First-principles data

crystal & case & theory & remark & result \\
\hline
amorphous InZnO_x (In/Zn = 5/1) & O atom (bonded to 3 In; to 4 In without the defect; 3.39 Å from the defect) at an O vacancy (charge +2; the missing O was bonded to 3 In and 1 Zn; nearest metals Zn at 1.3 Å, In at 2.3 Å, In at 2.4 Å, In at 2.9 Å and Zn at 3.2 Å) & LAK on r²SCAN geometries & such values missed their lab check; a learned potential made the glass; includes a lasting rearrangement of the glass & ¹⁷O quadrupole coupling C_Q (eQV_zz/h) 2.88 MHz \\
amorphous GaZnO_x (Ga/Zn = 5/1) & O atom (neighbours Ga at 1.85 Å (which has 4 O), Ga at 1.88 Å (4 O), Ga at 1.93 Å (4 O); 2.43 Å from the defect) at an O vacancy (charge +2; the missing O was bonded to 3 Ga; nearest metals Ga at 2.0 Å, Ga at 2.1 Å, Ga at 2.7 Å, Ga at 2.7 Å and Zn at 3.2 Å) & HSE06 on r²SCAN geometries & such values missed their lab check; a learned potential made the glass & ¹⁷O quadrupole coupling C_Q (eQV_zz/h) 7.16 MHz; electric field gradient asymmetry parameter 0.45 \\
amorphous InZnO_x (In/Zn = 1/2) & O atom (bonded to 2 In and 2 Zn at 1.96 to 2.16 Å), defect-free, quenched sample 4 & LAK on r²SCAN geometries & such values missed their lab check; a learned potential made the glass & ¹⁷O quadrupole coupling C_Q (eQV_zz/h) 0.76 MHz \\
amorphous InGaO_x (In/Ga = 2/1) & O atom (bonded to 3 In and 1 Ga; 3.87 Å from the defect) at interstitial H (charge -1; as H on metal; nearest metals In at 1.8 Å, In at 1.8 Å, Ga at 3.0 Å, Ga at 3.1 Å and In at 3.3 Å) & HSE06 on r²SCAN geometries & such values missed their lab check; a learned potential made the glass; usually not the lowest form at this charge & ¹⁷O quadrupole coupling C_Q (eQV_zz/h) -1.59 MHz \\
a-In–Ga–Zn–O with cation ratio In:Ga:Zn = 2:1:3 & O atom (bonded to 2 In, 1 Ga and 1 Zn at 1.89 to 2.25 Å), defect-free, quenched sample 4 & LAK on r²SCAN geometries & such values missed their lab check; a learned potential made the glass & ¹⁷O quadrupole coupling C_Q (eQV_zz/h) -3.93 MHz \\
a-In–Ga–Zn–O with cation ratio In:Ga:Zn = 1:4:1 & O atom (bonded to 1 In and 2 Ga; 3.03 Å from the defect) at an O vacancy (charge +2; the missing O was bonded to 3 Ga; nearest metals Ga at 1.6 Å, Ga at 2.3 Å, Ga at 3.0 Å, Ga at 3.2 Å and Ga at 3.3 Å) & HSE06 on r²SCAN geometries & such values missed their lab check; a learned potential made the glass; includes a lasting rearrangement of the glass & ¹⁷O quadrupole coupling C_Q (eQV_zz/h) 4.77 MHz \\
amorphous In-Ga oxide (In:Ga = 1:5) & O atom (bonded to 1 In and 2 Ga; 2.41 Å from the defect) at interstitial H (charge -1; as H on metal; nearest metals Ga at 1.5 Å, Ga at 2.2 Å, Ga at 2.6 Å, Ga at 3.2 Å and Ga at 3.3 Å) & LAK on r²SCAN geometries & such values missed their lab check; a learned potential made the glass; usually not the lowest form at this charge; the sign means little, as η is near 1 & ¹⁷O quadrupole coupling C_Q (eQV_zz/h) 5.46 MHz \\
amorphous InGaO_x (In/Ga = 1/1) & O atom (bonded to 2 In and 2 Ga; 2.86 Å from the defect) at an O vacancy (charge 0; the missing O was bonded to 3 In and 1 Ga; nearest metals In at 1.7 Å, In at 2.0 Å, In at 2.4 Å, Ga at 2.4 Å and Ga at 3.4 Å) & LAK on r²SCAN geometries & such values missed their lab check; a learned potential made the glass & ¹⁷O quadrupole coupling C_Q (eQV_zz/h) -2.01 MHz \\
amorphous GaZnO_x (Ga/Zn = 1/1) & O atom (bonded to 3 Ga and 1 Zn; 3.01 Å from the defect) at interstitial H (charge +1; as a hydroxyl; nearest metals Ga at 2.4 Å, Zn at 2.7 Å, Ga at 2.8 Å, Zn at 2.8 Å and Ga at 3.4 Å) & LAK on r²SCAN geometries & such values missed their lab check; a learned potential made the glass & ¹⁷O quadrupole coupling C_Q (eQV_zz/h) -3.54 MHz \\
a-In–Ga–Zn–O with cation ratio In:Ga:Zn = 10:1:1 & O atom (bonded to 4 In at 2.06 to 2.25 Å), defect-free, quenched sample 5 & LAK on r²SCAN geometries & such values missed their lab check; a learned potential made the glass; the sign means little, as η is near 1 & ¹⁷O quadrupole coupling C_Q (eQV_zz/h) 1.33 MHz \\
amorphous Ga2O3 & O atom (bonded to 4 Ga at 1.87 to 2.22 Å), defect-free, quenched sample 8 & LAK on r²SCAN geometries & such values missed their lab check; a learned potential made the glass & ¹⁷O quadrupole coupling C_Q (eQV_zz/h) 3.97 MHz \\
amorphous InZnO_x (In/Zn = 1/5) & O atom (bonded to 4 Zn at 1.88 to 2.13 Å), defect-free, quenched sample 4 & r²SCAN with semicore states & such values missed their lab check; a learned potential made the glass & ¹⁷O quadrupole coupling C_Q (eQV_zz/h) 3.59 MHz \\
a-In–Ga–Zn–O with cation ratio In:Ga:Zn = 3:2:1 & O atom (bonded to 1 In and 2 Ga; 2.93 Å from the defect) at interstitial H (charge +1; as a hydroxyl; nearest metals Ga at 2.5 Å, In at 2.6 Å, In at 2.8 Å, In at 3.1 Å and In at 3.3 Å) & LAK on r²SCAN geometries & such values missed their lab check; a learned potential made the glass & ¹⁷O quadrupole coupling C_Q (eQV_zz/h) 3.40 MHz \\
amorphous InGaO_x (In/Ga = 3/1) & O atom (bonded to 2 In and 1 Ga at 1.85 to 2.24 Å), defect-free, quenched sample 5 & r²SCAN with semicore states & such values missed their lab check; a learned potential made the glass & ¹⁷O quadrupole coupling C_Q (eQV_zz/h) 4.98 MHz \\
amorphous InGaO_x (In/Ga = 1/2) & O atom (bonded to 2 In and 1 Ga; 3.30 Å from the defect) at an O vacancy (charge +2; the missing O was bonded to 2 In and 1 Ga; nearest metals Ga at 2.2 Å, In at 2.5 Å, Ga at 2.5 Å, In at 2.9 Å and In at 3.5 Å) & LAK on r²SCAN geometries & such values missed their lab check; a learned potential made the glass & ¹⁷O quadrupole coupling C_Q (eQV_zz/h) 3.43 MHz \\
amorphous In-Ga-Zn oxide (In:Ga:Zn = 4:1:1) & O atom (neighbours In at 2.03 Å (which has 4 O), Zn at 2.07 Å (5 O), In at 2.08 Å (5 O); 2.81 Å from the defect) at an O vacancy (charge 0; the missing O was bonded to 4 In; nearest metals In at 2.0 Å, In at 2.1 Å, In at 2.5 Å, In at 2.7 Å and Ga at 3.4 Å) & r2SCAN & such values missed their lab check; a learned potential made the glass & ¹⁷O quadrupole coupling C_Q (eQV_zz/h) 5.97 MHz; electric field gradient asymmetry parameter 0.49 \\
amorphous-phase In2O3 & O atom (bonded to 3 In at 2.05 to 2.12 Å), defect-free, quenched sample 6 & LAK on r²SCAN geometries & such values missed their lab check; a learned potential made the glass & ¹⁷O quadrupole coupling C_Q (eQV_zz/h) 3.63 MHz \\
a-In–Ga–Zn–O with cation ratio In:Ga:Zn = 1:2:1 & O atom (bonded to 1 In and 2 Ga at 1.82 to 2.18 Å), defect-free, quenched sample 5 & r²SCAN with semicore states & such values missed their lab check; a learned potential made the glass & ¹⁷O quadrupole coupling C_Q (eQV_zz/h) 5.17 MHz \\
amorphous InZnO_x (In/Zn = 1/3) & O atom (bonded to 3 In and 1 Zn; 3.35 Å from the defect) at an O vacancy holding one H (charge -1; as H on metal; the missing O was bonded to 2 In and 2 Zn; nearest metals Zn at 1.9 Å, In at 1.9 Å, Zn at 2.1 Å, In at 2.4 Å and Zn at 2.7 Å) & HSE06 on r²SCAN geometries & such values missed their lab check; a learned potential made the glass; it may ionize in a larger cell; metals trap two of the electrons, and in HSE06 such forms are almost never as stable as charge +1; the sign means little, as η is near 1 & ¹⁷O quadrupole coupling C_Q (eQV_zz/h) -3.95 MHz \\
a-In–Ga–Zn–O with cation ratio In:Ga:Zn = 5:1:6 & O atom (bonded to 3 In; 3.35 Å from the defect) at interstitial H (charge +1; as a hydroxyl; nearest metals In at 2.6 Å, In at 2.7 Å, In at 2.7 Å, Zn at 2.9 Å and Ga at 2.9 Å) & LAK on r²SCAN geometries & such values missed their lab check; a learned potential made the glass; includes a lasting rearrangement of the glass & ¹⁷O quadrupole coupling C_Q (eQV_zz/h) 4.88 MHz \\
a-In–Ga–Zn–O with cation ratio In:Ga:Zn = 2:3:1 & O atom (bonded to 3 In and 1 Ga; 3.68 Å from the defect) at interstitial H (charge -1; as H on metal; nearest metals Ga at 1.9 Å, In at 1.9 Å, Ga at 3.0 Å, Ga at 3.2 Å and Ga at 3.3 Å) & r2SCAN & such values missed their lab check; a learned potential made the glass; usually not the lowest form at this charge; the sign means little, as η is near 1 & ¹⁷O quadrupole coupling C_Q (eQV_zz/h) -3.41 MHz; electric field gradient asymmetry parameter 0.98 \\
amorphous GaZnO_x (Ga/Zn = 1/2) & O atom (bonded to 3 Zn; 2.64 Å from the defect) at an O vacancy holding one H (charge -1; as H on metal; the missing O was bonded to 1 Ga and 3 Zn; nearest metals Zn at 1.3 Å, Ga at 1.7 Å, Zn at 2.0 Å, Zn at 2.1 Å and Zn at 3.2 Å) & HSE06 on r²SCAN geometries & such values missed their lab check; a learned potential made the glass; it may ionize in a larger cell; metals trap two of the electrons, and in HSE06 such forms are almost never as stable as charge +1 & ¹⁷O quadrupole coupling C_Q (eQV_zz/h) 5.26 MHz \\
amorphous GaZnO_x (Ga/Zn = 1/5) & O atom (bonded to 4 Zn; 2.97 Å from the defect) at an O vacancy holding one H (charge +1; as H on metal; the missing O was bonded to 1 Ga and 3 Zn; nearest metals Zn at 1.7 Å, Zn at 2.1 Å, Zn at 2.2 Å, Ga at 3.0 Å and Zn at 3.4 Å) & HSE06 on r²SCAN geometries & such values missed their lab check; a learned potential made the glass & ¹⁷O quadrupole coupling C_Q (eQV_zz/h) -1.35 MHz \\
a-In–Ga–Zn–O with cation ratio In:Ga:Zn = 2:1:1 & O atom (bonded to 3 In and 1 Zn; 3.97 Å from the defect) at an O vacancy with one H 2.3 Å away (charge -1; as H on metal; the missing O was bonded to 1 In, 1 Ga and 1 Zn; the metals nearest to the vacant site are Ga at 1.6 Å, In at 1.8 Å, Zn at 2.6 Å, Zn at 2.9 Å and Ga at 3.4 Å) & r2SCAN & such values missed their lab check; a learned potential made the glass; metals trap two of the electrons, and in HSE06 such forms are almost never as stable as charge +1 & ¹⁷O quadrupole coupling C_Q (eQV_zz/h) -1.59 MHz; electric field gradient asymmetry parameter 0.76 \\